Calculations on a neutral indium-on-phosphorus antisite defect (site 4 of 4) in In6NP4As (P3m1, no. 156) (36-site supercell, all Δμ = 0 relative to the elemental phases) with r2SCAN+D3(BJ)-ATM yield a formation energy of 2.73 eV. With r2SCAN meta-GGA, we obtain for neutral interstitial carbon in Cr2Hf4CN5 (P-3m1, no. 164) (48-site supercell, all Δμ = 0 relative to the elemental phases) (remark: doubtful: it includes the strain energy of another functional's geometry) a formation energy of 3.95 eV. With r2SCAN+SOC, we obtain for neutral interstitial gallium in Ga8Ru3Y3 (C2/m, no. 12) (28-site supercell, all Δμ = 0 relative to the elemental phases) (remark: doubtful: it includes the strain energy of another functional's geometry) a formation energy of 1.66 eV. With r2SCAN+SOC, we obtain for Mo5WTa2N8 (P3m1, no. 156) (remark: doubtful: it includes the strain energy of another functional's geometry) a formation energy of -0.59 eV/atom. Calculations on the (0001) Sn4Pd2Sb surface (R-3m, no. 166) (thickness t = 9.5 Å) with r2SCAN meta-GGA yield a work function of 4.24 eV. Calculations on a substitutional iodine impurity at the sulfur site in LiNaH2S2 (C2, no. 5) (1 out of 8) with PBEsol+D3 (remark: doubtful: the result may have an error that comes from the set-up or the analysis) yield a largest spin moment on one atom of 0.115 μB. With DFT-LDA, we obtain for a free-standing 2D crystal of SnVSSe3 (Pm, no. 6) (1L) a density of states within about 0.2 eV of the Fermi level of 0.602 states/eV per atom, a spin polarisation near the Fermi level of 51.42 % and a largest spin moment on one atom of 0.856 μB. Calculations on a substitutional arsenic impurity at the tellurium site (site 1 of 4) in Cd3STe2 (P1, no. 1) (1 out of 8) with PET-OMAD-S (machine-learned potential) yield a substitution energy of 1.19 eV. With r2SCAN meta-GGA, we obtain for Mn substituting for Si in Si2CN4 (Aea2) (25% Mn) (remark: doubtful: two programs disagree under PBEsol) a largest spin moment on one atom of 2.858 μB. With DFT (PBEsol), we obtain for Nb substituting for Mo in Mo2Si (I4/mcm) (1 in 16) a substitution energy of -0.39 eV. Calculations on a free-standing 2D crystal of Re2Mo3S10 (Cm, no. 8) (thickness of 2 layers) with rVV10 yield a cleavage energy of 0.50 J/m2. With r2SCAN+rVV10, we obtain for Y2Sc2O (P4/mmm) a density of states within about 0.4 eV of the Fermi level of 1.043 states/eV per atom. Calculations on a (010) slab of Ag3Pt (around 8 Å thick, {110} surface in the parent cubic setting) with HISS (remark: doubtful) yield a density of states within about 0.2 eV of the Fermi level of 0.164 states/eV per atom. Calculations on Cu substituting for Ge in beta-Ge3N4 (P63/m) (1 in 18) with r2SCAN+rVV10 yield a substitution energy of 4.94 eV. Calculations on the (11-20) NiIr3 surface (P-6m2, no. 187) (thickness t = 8.1 Å) with r2SCAN meta-GGA yield a work function of 4.87 eV. Calculations on the (100) Ta2ZnO6 surface (Imm2, no. 44) (thickness t = 5.6 Å) with DFT (PBEsol) yield an ionization potential of 6.82 eV. With BEEF-vdW, we obtain for the (101) MgSr4Ba5 surface (P4/mmm, no. 123) (thickness t = 12.9 Å) a work function of 2.56 eV. With PET-OMat-S (machine-learned potential), we obtain for CuIr (C2/m, no. 12) a lowest optical phonon at the zone centre (negative if imaginary) of 82.57 cm⁻¹. With HSE06 hybrid DFT, we obtain for a neutral C vacancy (next to 3 Hf and 3 Zr) in HfZr2C2N (P3m1) (24-atom cell, from the pure elements) (remark: doubtful: it includes the strain energy of another functional's geometry) a formation energy of 2.05 eV. With vdW-DF2, we obtain for the (110) GaZn2Au surface (P4/mmm, no. 123) (thickness t = 7.4 Å) (remark: doubtful) a density of states within about 0.2 eV of the Fermi level of 0.287 states/eV per atom. Calculations on the (010) Bi2SnIn2Ca surface (Pmc21, no. 26) (thickness t = 10.7 Å) with HSE06 hybrid DFT (remark: doubtful: it includes the strain energy of another functional's geometry) yield a surface energy of 0.46 J/m2. With DFT (PBEsol), we obtain for a substitutional iron impurity at the tin site in PtSnS2Se2 (C2, no. 5) (1 out of 4) (remark: doubtful: the moment doesn't fit the electron count, so bands are partly filled on this k-mesh) a computed gap between filled and empty levels of 0.000 eV. Calculations on a neutral vacancy on the oxygen sublattice (4-fold site) in Ru3BiO6 (R3, no. 146) (30-site supercell, all Δμ = 0 relative to the elemental phases) with MACE-MPA-0 (machine-learned potential) (remark: doubtful: it relaxed to a cell whose proportions differ from the given one's by over 8%) yield a formation energy of 2.00 eV. Calculations on In3AlGa2P6 (Cm) with r2SCAN meta-GGA yield a computed band gap of 1.63 eV. Calculations on the (100) InPd2Ti2 surface (P4/mbm, no. 127) (thickness t = 14.7 Å) with r2SCAN+SOC yield a surface energy of 1.87 J/m2. With DFT (PBEsol), we obtain for a (010) film of LaYIrGa (about 10 Å thick (on the ordered crystal's own axes)) a work function of 3.01 eV. Calculations on a substitutional cadmium impurity at the tin site in Sn3Cu10 (P63/m, no. 176) (1 out of 6) with r2SCAN meta-GGA yield a lattice constant a of 7.224 Å, a lattice constant c of 7.927 Å, a mean distance from the doped site to its 13 nearest neighbours of 2.763 Å and a change in volume per atom of -0.538 %. Calculations on a substitutional zinc impurity at the magnesium site in InZr2Mg (P4/mmm, no. 123) (1 out of 8) with DFT-LDA yield a density of states within about 0.4 eV of the Fermi level of 0.844 states/eV per atom. With HISS, we obtain for AlAgAu2 (P4/mmm, no. 123) a density of states within about 0.2 eV of the Fermi level of 0.195 states/eV per atom. Calculations on Zr4I4Br3Cl (P1, no. 1) with HSE06+D3(BJ) yield a volume of 27.3 Å³/atom. With rVV10, we obtain for VNbS5 (P21/m, no. 11) a bulk modulus of 44 GPa. Calculations on a neutral Li interstitial in Ca5As4P4 (C2/m) (26-atom cell, from the pure elements) with HSE06 hybrid DFT (remark: doubtful: it includes the strain energy of another functional's geometry) yield a formation energy of 0.67 eV.